Computed values

According to HSE06, Ac2 Hf1 S6 Tl2 (C2/m) has a calculated Eg^dir of 2.81 eV, a calculated Eg^SOC of 2.25 eV and a calculated minimum vertical band gap in the presence of SOC of 2.75 eV.

At the r2SCAN+U level, perovskite TlMnF3 shows a volume of 15.3 Å³/atom.

According to r2SCAN shifted to the HSE06 gap, Cs1 Ge2 Na1 (P21/c) has a refractive index (589 nm, nearly ⊥ bc plane) of 3.95, a nb(589 nm) of 4.11 and a refractive index at 6° from [001] at a wavelength of 589 nm of 4.39.

At the r²SCAN level, N1 Pt1 Sc3 (Pnma) shows a mean Bader atomic volume of scandium of 10.8 Å3, a mean Bader atomic volume of platinum of 35.6 Å3 and a mean Bader atomic volume of nitrogen of 14.2 Å3.

At the HSE06 level, La1 Sc2 Se4 Y1 (P2/m) shows a calculated bandgap energy of 0.00 eV.

At the r2SCAN+rVV10 level, C18H15FN2O2 (P-1) shows a Vzz(F) of 27.1 ×10²¹ V/m² and an asymmetry parameter of the electric field gradient at F of 0.16.

At the r²SCAN level, YTaRu2 (P4/mmm) shows an average QTAIM charge of Y of 1.50 e, an average QTAIM charge of Ta of 1.32 e and an average QTAIM charge of Ru of -1.41 e.

At the r²SCAN level, Cr3 Mn3 S8 (R-3m) shows a Mn–S nearest-neighbor distance of 2.37 Å and a Cr–S nearest-neighbor distance of 2.41 Å.

At the r²SCAN level, Sr2CoZnN (P4/mmm) shows a (ρλ)_max (worst transport axis) of 26.0 ×10⁻¹⁶ Ω m².

According to r²SCAN, hexagonal Sc3In (P63/mmc) has an abs. cross section per particle volume (small sphere in water, 400–700 nm) of 20 μm²/μm³ and an abs. cross section per particle volume (small sphere in water, 700–1350 nm) of 5.2 μm²/μm³.

According to r²SCAN, Au1 Dy1 Ni4 (F-43m) has a Dy 5d partial density of states at the Fermi level per eV per Dy atom of 0.44, a Ni 3d partial density of states at the Fermi level per eV per Ni atom of 0.97 and an Au 5d partial density of states at the Fermi level per eV per Au atom of 0.084.

According to HSE06, As3 Ge3 K1 (Pnma) has a calculated Eg^dir of 1.30 eV and a calculated Eg^SOC of 1.16 eV.

At the r2SCAN+U level, Fe1 K2 O8 P2 (P-3) shows a Vzz(K) of -1.83 ×10²¹ V/m², an asymmetry parameter of the electric field gradient at K of 0.03, a magnitude of the K quadrupole coupling constant of 2.67 MHz, a highest pure quadrupole resonance frequency of potassium of 1.34 MHz, a Vzz(Fe) of 1.57 ×10²¹ V/m² and an asymmetry parameter of the electric field gradient at Fe of 0.07.

At the r²SCAN level, As4 Ba2 Cu3 (Ibam) shows an E_f of -0.69 eV/atom.

According to r2SCAN+rVV10, Ge1 Te1 Y2 (R3m) has a Te 5s-band center vs. EF (occupied states) of -11.54 eV, a Te 5p electron count per atom (filled states) of 4.6 and a Te 5p-band center vs. EF (occupied states) of -3.17 eV.

According to r²SCAN, CoNi5Pt6 (Cmmm) has a magnetic polarization J of 0.68 T and a spin polarization ratio at the Fermi level of -62 %.